Calculated properties

| compound | symmetry | system | method | result |
|---|---|---|---|---|
| Fe-Ru-Ir compound Fe2RuIr6 | P-1 | - | DFT (r2SCAN) | N(EF) with SOC 0.97 per eV per atom; E_coh (SOC) 6.01 eV/atom |
| CoRu2Al3 | P4/mmm | 99Ru Mössbauer spectrum | DFT (r2SCAN) | Ru Mössbauer shift δ (w.r.t. Ru metal) -0.37 mm/s; electric quadrupole interaction parameter eQV_zz for ruthenium -0.06 mm/s; Vzz at the Ru nucleus -0.72 ×10²¹ V/m²; Ru-site field-gradient asymmetry parameter 0.70 |
| Ta-Zn compound Ta6Zn7 | R-3m | - | DFT (r2SCAN) | L* value 78; redness (a*) 1; CIELAB b* (+ yellow, − blue) 4; CIE 1976 a,b chroma 4 |
| HfTeSe | P3m1 | - | r2SCAN+rVV10 | Hf 5d orbital occupancy per atom 2.7; Te 5s orbital occupancy per atom 1.8; occupied Te 5s band center relative to the Fermi level -11.26 eV; Te 5p orbital occupancy per atom 4.3; occupied Te 5p band center relative to the Fermi level -2.75 eV; Se 4p orbital occupancy per atom 4.5 |
| Zr2Ta3Ru | P63/mmc | - | DFT (r2SCAN) | Vzz at the Zr nucleus -3.60 ×10²¹ V/m²; Zr-site field-gradient asymmetry parameter 0.00; modulus of the zirconium nuclear quadrupole coupling e²Qq/h 15.3 MHz; highest-frequency Zr NQR line 4.60 MHz; Vzz at the Ta nucleus -9.46 ×10²¹ V/m²; Ta-site field-gradient asymmetry parameter 0.31 |
| SrCu4Sb2 | R-3m | - | DFT (r2SCAN) | electronic DOS at the Fermi energy 0.28 per eV per atom |
| rubidium potassium sodium chloride (RbK3Na2Cl6) | C2/m | - | r2SCAN+rVV10 | ΔE(VB1–VB2) 0.00 eV |
| UNi2Sn | Fm-3m | - | DFT (r2SCAN) | avg. Bader vol. (U) 19.3 Å^3; avg. Bader vol. (Ni) 14.4 Å^3; avg. Bader vol. (Sn) 19.9 Å^3 |
| CaSn(CO3)2 | R-3 | - | DFT (r2SCAN) | electron band mass 1.30 m₀ |
| AgZnGa | P3m1 | - | DFT (r2SCAN) | ΔEf 0.04 eV/atom |
| Ca-Pd-Sn compound CaPdSn | Pnma | - | DFT (r2SCAN) | volume 22.7 Å³ per atom |
| TiHSeCl | R3m | - | r2SCAN+rVV10 | effective mass of conduction electrons within the a–b plane 1.9 m₀; electron effective mass along [001] 1.2 m₀ |
| uranium palladium antimonide (UPdSb2) | P4/nmm | 121Sb Mössbauer spectroscopy | DFT (r2SCAN) | average Mössbauer isomer shift (IS) referenced to InSb 0.13 mm/s |
| lanthanum rhodium copper germanide (La2RhCuGe2) | P-6m2 | - | DFT (r2SCAN) | L* value 70; redness (a*) 9; CIELAB b* (+ yellow, − blue) -4; CIE 1976 a,b chroma 10 |
| Pb2CdS3 | Imm2 | - | r2SCAN+rVV10 | electron band mass 0.23 m₀ |
| potassium lithium cobalt fluoride (K2LiCoF6) | Immm | - | r2SCAN+U shifted to the HSE06 gap | index of refraction along a at a wavelength of 589 nm 1.55; b-axis refractive index at 589 nm 1.54; nc(589 nm) 1.52 |
| Ta-Ru-In compound TaRu6In5 | Cmmm | - | DFT (r2SCAN) | elastic modulus c44 109 GPa; elastic modulus c55 109 GPa; elastic modulus c66 76.3 GPa |
| C32H22O2 | P-1 | - | r2SCAN+rVV10 | mean net atomic charge of C from Bader analysis 0.04 e; mean net atomic charge of H from Bader analysis 0.05 e; mean net atomic charge of O from Bader analysis -1.19 e |
| CaSn4Se5 | Immm | - | r2SCAN+rVV10 | elastic modulus c11 91.4 GPa; elastic modulus c12 8.0 GPa; elastic modulus c13 54.5 GPa; elastic modulus c22 141 GPa; elastic modulus c23 12.9 GPa; elastic modulus c33 96.1 GPa |
| Hf2Si | Pnma | - | DFT (r2SCAN) | imaginary part of the interband dielectric function at 3 eV 17; imaginary part of the interband dielectric function at 5 eV 10 |
| CdUO2(TeO3)2 | C2/m | - | r2SCAN+rVV10 | Vzz at the Cd nucleus 12.9 ×10²¹ V/m²; Cd-site field-gradient asymmetry parameter 0.96; Vzz at the U nucleus 93.2 ×10²¹ V/m²; U-site field-gradient asymmetry parameter 0.41; Vzz at the Te nucleus -48.9 ×10²¹ V/m²; Te-site field-gradient asymmetry parameter 0.17 |
| cesium rubidium copper arsenide (CsRb2Cu3As2) | R-3m | - | r2SCAN+rVV10 | ΔEf -0.37 eV/atom |
| potassium lead yttrium bromide (KPbYBr6) | P-31c | - | r2SCAN+rVV10 | mean net atomic charge of K from Bader analysis 0.86 e; mean net atomic charge of Pb from Bader analysis 1.22 e; mean net atomic charge of Y from Bader analysis 2.10 e; mean net atomic charge of Br from Bader analysis -0.70 e |
| potassium ytterbium bismuth antimonide (K2Yb2BiSb) | P4mm | - | r2SCAN+rVV10 | energy above the convex hull 26 meV atom⁻¹; cohesive energy Ec 2.79 eV/atom; mass per unit volume 5.47 g/cc; ΔHf (incl. SOC) -0.818 eV/atom |